{"formula": "GaS3Sb", "sg": "P2_1/c, monoclinic", "xc": "r²SCAN+SOC", "spin-orbit-induced spin splitting in the valence band [meV]": 0.00, "spin-splitting coefficient αVB [eV Å]": 0.00, "CB spin splitting [meV]": 0.00, "spin-splitting coefficient α for conduction electrons [eV Å]": 0.00}
{"formula": "FeLi3O5Si", "sg": "Pna2_1, orthorhombic", "xc": "r²SCAN+U", "net magnetic moment μ [μ_B/atom]": 0.00}
{"formula": "MnCr2Se6", "sg": "C2/m", "xc": "r²SCAN+rVV10", "remark": "metallic, and in good metals electrons carry most of the heat", "ratio of bulk to shear moduli (K/G)": 2.22, "longitudinal sound velocity [km/s]": 3.58, "transverse speed of sound [km/s]": 1.90, "Debye velocity [km/s]": 2.12, "characteristic Debye temperature Θ [K]": 231, "κ_min [W/(m·K)]": 0.55}
{"formula": "BaF8Mn2Zn", "sg": "P2/m, monoclinic", "xc": "r²SCAN+U", "pressure coefficient of the band gap dE_g/dP [meV/GPa]": -6.9, "calculated volume deformation potential of the band gap aV [eV]": 0.34, "calculated change in the smallest direct energy gap per unit volumetric strain [eV]": 0.57, "volume scaling exponent of the magnetic moment": 0.01, "B [GPa]": 48.5}